Calculated properties

formula  space group  case  method  remark  result  experiment
InGaSe2  P3m1  Zn substituting for Ga (site 1 of 2), 1 in 8  r2SCAN0  doubtful  net spin moment of the cell 0.500 μB; largest spin moment on one atom 0.080 μB  -
cubic ScB12(001) surface  -  3.7 Å thick  DFT-PBEsol  -  calculated band gap 0.00 eV  bulk ScB12 (phase not stated): band gap = 0 eV (a metal, no gap)
yttrium scandium oxide (YScO3)  #11  (010) surface plane, 3.7 Å thick  GLLB-SC  -  calculated smallest direct gap 7.338 eV  -
iron arsenide (FeAs4)  #15  (001) surface plane, 20.7 Å thick  DFT-PBEsol  doubtful  mean distance to the nearest neighbour 2.314 Å; distance between the film's outermost nuclei 18.69 Å; shortest distance between two atoms 2.211 Å  -
MoSi2-type Al2Fe(100) surface  #139  4.5 Å thick  DFT-PBEsol  doubtful  work function 4.30 eV  -
ScS  R-3m  Ti substituting for Sc, under +3% of biaxial strain in the (111) plane, 25% Ti  DFT-r2SCAN  -  density of states within about 0.4 eV of the Fermi level 0.558 states/eV per atom; spin polarisation near the Fermi level 15.68 %; net spin moment of the cell 1.787 μB; largest spin moment on one atom 1.496 μB  -
wurtzite InSb(11-20) surface  #186  4.7 Å thick  DFT-PBE  -  ionization energy 4.99 eV  InSb (F-43m): ionisation energy = 4.8 eV (sum of gap and electron affinity)
MoWS2Se2  #8  2D form, 3 ML  optB88-vdW  doubtful  ionization energy 3.83 eV  -
VTaNbC3  Imm2  -  DFT-PBEsol  -  density of states within about 0.2 eV of the Fermi level 0.437 states/eV per atom  -
intermetallic NiCu(100) surface  #12  9.9 Å thick  DFT-PBEsol  -  mean distance to the nearest neighbour 2.407 Å; distance between the film's outermost nuclei 8.621 Å; shortest distance between two atoms 2.342 Å  -
GeSiCSn(11-20) surface  #160  3.7 Å thick  MACE-MPA-0 (machine-learned potential)  -  surface energy 0.85 J/m2  -
Ge3Si3N8  R-3m  neutral Si vacancy, 28-atom cell  PBE+D3(BJ)  doubtful: the moment doesn't fit the electron count, so bands are partly filled on this k-mesh  net spin moment of the cell 1.393 μB; largest spin moment on one atom 0.208 μB  -
indium gallium aluminum arsenide (InGaAlAs3)  #8  (010) surface plane, 8.3 Å thick  HSE06@PBE  -  electron affinity 3.61 eV  -
indium gallium nitride (InGaN2)  #156  neutral gallium vacancy (V_{Ga}) (site 1 of 3), 36-atom host supercell, chemical potentials taken from the elemental phases  DFT-PBEsol  -  defect formation energy 7.22 eV  -
4H-SnS2  -  2D form, thickness 1 layer  PBE+D3(BJ)  -  energy of formation -0.48 eV/atom  -
Ge3Si  Imm2  (010) surface, 6.5 Å film, hydrogen-capped  DFT-PBEsol  -  ionization energy 4.48 eV  -